First-principles data

| Crystal | Space group | Theory | Result |
|---|---|---|---|
| C13H9ClO2 | P-1 | r2SCAN+rVV10 shifted to the HSE06 gap | RI at 589 nm (13° from the c axis) 1.65; refractive index at 589 nm in a direction 9° from the a axis 1.89; principal refractive index at 589 nm (26° from b) 2.02 |
| La2NiN3 | Immm | r²SCAN | E$_f$ -1.02 eV atom⁻¹ |